We ran DFT-r2SCAN on NiGe [P63/mmc] and found that its modulus of rigidity is 57 GPa and its Young's modulus is 152 GPa.